{"compound": "KCuSiC", "space_group": "P4mm, no. 99", "method": "RPA@r2SCAN", "enthalpy of mixing ΔH_mix from the P4/mmm end members KCuC₂ and KCuSi₂ [meV/atom]": 206.7}